Computed values

crystal & space group & system & method & remark & calculated band gap [eV] & measured \\
\hline
MgNScY2 & P4/mmm, no. 123 & - & vdW-DF-C09 & - & 0.0 & - \\
C2GePTi4 & P-6m2, no. 187 & fixed Hf4GeC2P cell & HISS & - & 0.0 & - \\
Li3O4Rh & Cmmm, no. 65 & - & vdW-DF2 & not the ground state & 0.0 & - \\
2H-BaNiO3 & P63/mmc & +3% biaxial strain in the (0001) plane & DFT (r2SCAN) & - & 1.8 & - \\
LaLuSeS & Cm & - & BEEF-vdW & - & 0.0 & - \\
KLaSSe & R3m, no. 160 & - & hybrid DFT (HSE06) & - & 3.2 & - \\
AlFe2 & P-3m1, no. 164 & - & DFT (LDA) & - & 0.0 & - \\
AsP2RbZn4 & P4/mmm, no. 123 & - & DD-r²SCANH & - & 1.1 & - \\
Cd3Zn3S2Te4 & Cm & +0.5% biaxial strain in the (001) plane & DFT (LDA) & - & 0.0 & - \\
AlCuPt2 & P4/mbm, no. 127 & fixed Pt2PdAl cell & mBEEF & - & 0.0 & - \\
AlBaCu2 & C2/m, no. 12 & - & hybrid DFT (HSE06) & - & 0.0 & - \\
BiAsO4 & I41/a & -1.5% biaxial strain in the (110) plane & hybrid DFT (HSE06) & - & 4.3 & - \\
gamma-CuI & F-43m & - & B3LYP & - & 3.0 & band gap = 2.95 eV (298 K) \\
Zr2CAs & P63/mmc & on the lattice of Ti2CAs & hybrid DFT (HSE06) & - & 0.0 & - \\
LaOSe2Tl & Aem2, no. 39 & fixed LaInOSe2 cell & PBE0 & - & 2.2 & - \\
Ba2O6SrW & Fm-3m, no. 225 & fixed Ba2CaWO6 cell & hybrid DFT (HSE06) & - & 4.4 & - \\
BiSbSTe2 & Cm & +2% uniaxial strain along [010] & RS-DDH & - & 0.5 & - \\
A15 Nb3Sn & Pm-3n & - & MS2 & - & 0.0 & band gap = 0 eV (A15, a metal, no gap) \\
InGaAlAs3 & P63mc & - & hybrid DFT (HSE06) & - & 0.9 & - \\
Hg2Te2Se3S & Cm & -1.5% biaxial strain in the (001) plane & r²SCAN+D4 & - & 0.6 & - \\
Ge2Rh2Ti & I4/mmm, no. 139 & under biaxial strain of +3% in the (001) plane & hybrid DFT (HSE06) & - & 0.0 & - \\
Ba3S4Sn & Pmm2, no. 25 & at a pressure of 4 GPa & r²SCAN+SOC & - & 1.0 & - \\
Pd2GeSb & Pmc21 & on the lattice of Rh2GeSb & hybrid DFT (HSE06) & - & 0.0 & - \\
AgBa2Sb & Fm-3m, no. 225 & - & sX-LDA & - & 0.3 & - \\